Computed values

TaPd2P2 (P-3m1, no. 164); PET-OMat-S (machine-learned potential); bulk modulus B: 167 GPa
Cd5ZnSSe5 (R3, no. 146), +1% biaxial strain in (0001), no Poisson relaxation; HSE06; average nearest-neighbour interatomic distance: 2.551 Å; shortest Cd nearest-neighbour distance: 2.555 Å; d_max from Cd to its first coordination shell: 2.687 Å
NbIr (P4/mmm), +0.8% biaxial strain in the (110) plane; HSE06; frequency of the lowest Γ-point optical mode (negative values denote imaginary frequencies): 145.5 cm^-1
Cu4SiGeSe6 (Cm, no. 8); PBEsol; atomic volume: 20.7 Å³/atom
SrAuCuSi2 (I-4m2), +1.6% uniaxial strain along [001], other dimensions held; PBEsol; average DOS within approximately ±0.2 eV of the Fermi level: 0.312 states/eV per atom; strain energy: 2.485 meV/atom; uniaxial normal stress (compression negative): 2.699 GPa
MgZnO2 (P-6m2), +0.8% uniaxial strain along [1-100]; PET-MAD-S 1.6 (machine-learned potential); atomic volume: 11.2 Å³/atom
TaW4Nb (Cmm2); PBEsol+DMFT; largest long-lived d-shell local moment in the paramagnetic state: 0.104 μ_B; maximum equal-time d-shell moment: 1.719 μ_B; m*/m_band: 1.022
SrHfF6 (Fm-3m, no. 225), input cell with Fm-3m symmetry; DD-r2SCANH; computed band gap: 13.60 eV
SrPt3Ga2 (P6/mmm, no. 191); HSEsol+SOC; frequency of the lowest Γ-point optical mode (negative values denote imaginary frequencies): 52.51 cm^-1
Ca2PdZnP2 (P-6m2, no. 187); r2SCAN; out-of-plane (c-axis) ρλ product: 34.46 10⁻¹⁶ Ω m²
Zn2AlBiO6 (R3); OFR2 (remark: doubtful: it includes the strain energy of another functional's geometry); ΔEf: -1.65 eV per atom
SrLa2Au (P4mm, no. 99); PBEsol+D3(BJ); average DOS within approximately ±0.2 eV of the Fermi level: 1.098 states/eV per atom